Simulation summary

## bare monoclinic-phase HfO2 (001) substrate, F atom (bonded to N; one of 2 alike) of intact adsorbed NF3, surface coverage 0.95 nm⁻²
r2SCAN ΔSCF on r2SCAN+rVV10 geometries results
remark: its lab check passed, but had no case like this; the surface is metastable, as it has a lower form; at best metastable, as a reacted form is lower; less sure, as electrons probably drifted into a level that the hole pulls down
core-level F 1s binding energy (from the vacuum level of the adsorbate-free surface, calibrated to one measured line): 694.47 eV

## Si(100)-2×1 surface saturated with H–Si–Si–OH dimers, all oriented the same way within a row, F atom (in F2Si; bonded to Si; one of 2 alike) of reacted SiF2 (turned into F2HOSi (with OH from the slab, on Si)), surface coverage 0.85 nm⁻²
PBEsol ΔSCF on r2SCAN+rVV10 geometries results
remark: its lab check passed, but had no case like this; the surface is metastable, as it has a lower form; other products may be lower
core-level F 1s binding energy (from the vacuum level of the adsorbate-free surface, calibrated to one measured line): 690.66 eV